Calculated properties

formula  space group  system  theory  remark  calculated minimum direct band gap [eV]  measured
MgO  -  -  LDA  -  4.706  band gap 7.7 eV (rock salt)
α-GeTe  R3m  -0.8% biaxial strain in the (10-10) plane  HSE06  -  0.620  -
Mg₃PSb  P3m1  at 2 GPa  PBE0@PBE  -  2.070  -
S₃Se₅W₄  P3m1  +3% biaxial strain in the (0001) plane, other dimensions held  GFN1-xTB (tight binding)  -  1.122  -
Pb2SnI6  P-3m1  -  LDA  -  1.785  -
CuLiNa₂Se₂  P6̄m2  -  HSEsol  -  1.466  -
15R-CSi  R3m  -  r²SCAN  -  3.679  CSi (3C, F-43m): smallest direct gap 6.0 eV (298 K)
InGaAl2N4  P3m1  +1% uniaxial strain along [1-100], other dimensions held  HSE06@PBE  -  2.377  -
Ga₃InSe₃Te  P3m1  +3% biaxial strain in the (0001) plane, other dimensions held  PBE+D3  doubtful: the gap is so narrow that the bands may be crossed or inverted  0.096  -
BiGe₂Sb₃Te₈  R3m  -1.5% biaxial strain in the (0001) plane  rev-vdW-DF2  -  0.255  -
SSe₅W₃  -  2D sheet  HSE06@PBE  -  2.276  -
trigonal B₄LaO₁₂Sc₃  -  -3% uniaxial strain along [1-100]  GGA-PBEsol  -  4.470  -
YLuO3  P3m1  -  HSE06  -  6.097  -
CuInW2O8  P2  +2% uniaxial strain along [001], other dimensions held  GW (G₀W₀@PBE)  -  1.061  -
K3BiCl6  Fm-3m  -  HSE06@PBE  -  4.960  -
Bi₂GeS₂Te₂  R3m  -  optB86b-vdW  -  0.200  -